Simulation summary

We ran DFT (r2SCAN) on Sr2CaNbO6 [C2/m, no. 12] and found that its theoretical density is 4.66 g/cc. When Ca2Pd4BiSb3 [P-4m2, no. 115] is calculated with DFT (r2SCAN), the theoretical density is 7.75 g/cc. We ran DFT (r2SCAN) on TiRhPdGa [F-43m, no. 216] (remark: elastically unstable) and found that its theoretical density is 9.35 g/cc. When hexagonal BaVSe3 is calculated with DFT (r2SCAN) (remark: elastically unstable), the theoretical density is 5.55 g/cc. When C8H8K2O8Zn [C2/c, no. 15] is calculated with r2SCAN+rVV10, the theoretical density is 2.11 g/cc. We ran DFT (r2SCAN) on BaCaZr2O6 [Imm2] and found that its theoretical density is 5.42 g/cc. We ran DFT (r2SCAN) on NiGe4 [I4/mmm, no. 139] and found that its theoretical density is 6.78 g/cc. When BaCa4Mg [P4/mmm] is calculated with DFT (r2SCAN), the theoretical density is 2.08 g/cc. We ran DFT (r2SCAN) on ZnGa2Bi2 [P4/mbm, no. 127] and found that its theoretical density is 8.41 g/cc. When CePt3Al2 [P6/mmm, no. 191] is calculated with DFT (r2SCAN), the theoretical density is 12 g/cc. We ran DFT (r2SCAN) on InZrF5 [C2/c] and found that its theoretical density is 3.88 g/cc. We ran DFT (r2SCAN) on Ba2Pt4Zn3Sn [P-4m2, no. 115] (remark: elastically unstable) and found that its theoretical density is 10.6 g/cc. When Ba2Ni2Cu [R-3m, no. 166] is calculated with r2SCAN+rVV10, the theoretical density is 5.46 g/cc. We ran DFT (r2SCAN) on Hf4CuC2S [P-6m2, no. 187] and found that its theoretical density is 11.4 g/cc. Experimentally, Tl2WO4 (hexagonal) has a density of 7.854 g/cm³. When Tl2WO4 [P-3m1, no. 164] is calculated with DFT (r2SCAN) (remark: elastically unstable), the theoretical density is 7.79 g/cc. When MgTi [P4/nmm] is calculated with DFT (r2SCAN), the theoretical density is 3.08 g/cc. We ran DFT (r2SCAN) on ScRh2B3 [Cmcm, no. 63] and found that its theoretical density is 7.34 g/cc. We ran DFT (r2SCAN) on BaScF5 [C2/c, no. 15] and found that its theoretical density is 4.83 g/cc. When La3Ge4Si2 [C2/m, no. 12] is calculated with DFT (r2SCAN) (remark: elastically unstable), the theoretical density is 6.04 g/cc. We ran DFT (r2SCAN) on ScCo2Al [Fm-3m] and found that its theoretical density is 5.99 g/cc. When Cs2KNiF6 [I4/mmm, no. 139] is calculated with r2SCAN+U (remark: elastically unstable), the theoretical density is 4.47 g/cc. We ran DFT (r2SCAN) on La6Si2C [P21/c] and found that its theoretical density is 5.51 g/cc. We ran DFT (r2SCAN) on NiPd4Zn [P4/mmm, no. 123] and found that its theoretical density is 10.9 g/cc. When Cu6GaO8Cl [Fm-3m, no. 225] is calculated with DFT (r2SCAN), the theoretical density is 5.65 g/cc. When KLiPbS2 [C2/m, no. 12] is calculated with r2SCAN+rVV10 (remark: elastically unstable), the theoretical density is 4.05 g/cc. When Ca2CuCoN2 [Pmmm, no. 47] is calculated with DFT (r2SCAN), the theoretical density is 4.25 g/cc. We ran DFT (r2SCAN) on LaCo2As2 [P4/nmm] and found that its theoretical density is 8.09 g/cc. When CuPO3 [R-3] is calculated with DFT (r2SCAN), the theoretical density is 3.08 g/cc. When C12H8O3S [P-1, no. 2] is calculated with r2SCAN+rVV10, the theoretical density is 1.63 g/cc. When ZrTaGa [P4/nmm, no. 129] is calculated with DFT (r2SCAN) (remark: elastically unstable), the theoretical density is 9.98 g/cc. Measurements on YAlO3 (perovskite, Pnma) find a density of 5.35 g/cm³ (from unit-cell volume). We ran DFT (r2SCAN) on YAlO3 [R-3c, no. 167] and found that its theoretical density is 5.39 g/cc. We ran DFT (r2SCAN) on CaCuGe2 [Cmcm] and found that its theoretical density is 5.42 g/cc.